When LiHSbNbO6 (R3, no. 146) is calculated with PBE, the ρ is 5.354 g/cm³, the mean NN distance is 1.760 Å, the lattice constant a is 4.901 Å, the lattice parameter c is 14.25 Å and the average distance from the H site to its 3 nearest neighbors is 1.558 Å. When InGaAlP3 (Imm2, no. 44) is calculated with PBEsol, the ρ is 3.851 g/cm³, the mean NN distance is 2.398 Å, the lattice constant a is 3.948 Å, the b is 3.956 Å, the lattice parameter c is 16.81 Å and the average distance from the P site to its 4 nearest neighbors is 2.424 Å. We ran PBE on VTiC2 (R-3m, no. 166) and found that its ρ is 5.348 g/cm³, its mean NN distance is 2.108 Å, its lattice constant a is 2.996 Å, its lattice parameter c is 14.72 Å and its average distance from the V site to its 6 nearest neighbors is 2.095 Å. When RbTaF3 (Pm-3m, no. 221) is calculated with PBE (remark: doubtful: a missing or small moment may come from starting with too little spin, or none), the ρ is 6.463 g/cm³, the mean NN distance is 2.363 Å, the lattice constant a is 4.364 Å and the average distance from the Ta site to its 6 nearest neighbors is 2.182 Å. We ran r2SCAN on AlBN2 (P3m1, no. 156) and found that its ρ is 3.325 g/cm³, its mean NN distance is 1.642 Å, its lattice constant a is 2.857 Å, its lattice parameter c is 4.648 Å and its average distance from the Al site to its 4 nearest neighbors is 1.818 Å. When B3 silver chloride (+2% [110] uniaxial strain) is calculated with PBE, the ρ is 4.288 g/cm³, the mean NN distance is 2.619 Å, the shortest bond length from Ag to its first coordination sphere is 2.619 Å, the longest Ag bond length in the first coordination shell is 2.627 Å and the average transverse strain is -0.905 %. When unstrained AgCl (rock salt, Fm-3m) is measured, the density is 5.589 g/cm³ (293 K, X-ray). When Cd6Sn2Se7Te (Pm) is calculated with PBEsol, the ρ is 6.917 g/cm³, the mean NN distance is 2.825 Å, the lattice constant a is 9.921 Å, the b is 4.099 Å, the lattice parameter c is 9.970 Å and the β (conventional cell) is 109.5 °. We ran PBE on Ba2LaTaO6 (C2/m, no. 12) and found that its ρ is 6.974 g/cm³, its mean NN distance is 2.194 Å, its lattice constant a is 10.58 Å, its b is 6.131 Å, its lattice parameter c is 6.193 Å and its β (conventional cell) is 125.1 °. We ran PBEsol on ordered NiZn0.5Hg0.5Sb2 (P-3m1, no. 164) and found that its ρ is 8.795 g/cm³, its mean NN distance is 2.619 Å, its lattice constant a is 4.234 Å, its lattice parameter c is 21.17 Å and its average distance from the Ni site to its 8 nearest neighbors is 2.650 Å. We ran PBEsol on RbAu (Pm-3m) (-3% biaxial strain in the (001) plane) and found that its ρ is 7.404 g/cm³, its mean NN distance is 3.455 Å, its shortest bond length from Rb to its first coordination sphere is 3.455 Å, its longest Rb bond length in the first coordination shell is 3.455 Å and its lattice strain perpendicular to the (001) planes is 3.210 %. Measurements on unstrained RbAu (CsCl type, Pm-3m) find a density of 6.78 g/cm³. When RbScF4 (P4/mbm) is calculated with PBE, the ρ is 3.201 g/cm³, the mean NN distance is 2.205 Å, the lattice constant a is 5.615 Å, the lattice parameter c is 6.794 Å and the average distance from the Sc site to its 6 nearest neighbors is 2.032 Å. When Na3PSe3 (P213, no. 198) is calculated with PBE, the ρ is 3.110 g/cm³, the mean NN distance is 2.613 Å, the lattice constant a is 8.961 Å and the average distance from the P site to its 3 nearest neighbors is 2.309 Å. We ran r2SCAN on Ta3W3C5 (Cm) and found that its ρ is 15.35 g/cm³, its mean NN distance is 2.161 Å, its lattice constant a is 5.346 Å, its b is 9.239 Å, its lattice parameter c is 5.369 Å and its β (conventional cell) is 109.7 °. When CSi3 (P3m1) is calculated with PBE, the ρ is 2.681 g/cm³, the mean NN distance is 2.037 Å, the lattice constant a is 3.411 Å, the lattice parameter c is 5.919 Å and the average distance from the C site to its 4 nearest neighbors is 2.014 Å. We ran PBE on Nb3Fe3Ga2C2 (P-4m2, no. 115) and found that its ρ is 7.456 g/cm³, its mean NN distance is 2.168 Å, its lattice constant a is 4.095 Å, its lattice parameter c is 8.098 Å and its average distance from the Nb site to its 2 nearest neighbors is 2.075 Å. When MoIr2B4 (Immm) is calculated with PBE, the ρ is 12.83 g/cm³, the mean NN distance is 2.025 Å, the lattice constant a is 3.225 Å, the b is 3.283 Å, the lattice parameter c is 12.80 Å and the average distance from the Ir site to its 7 nearest neighbors is 2.284 Å.